[LDA] Ga2Al2NSb3 (No. 156) (remark: doubtful: it includes the strain energy of another functional's geometry): ΔH_f = 0.01 eV atom⁻¹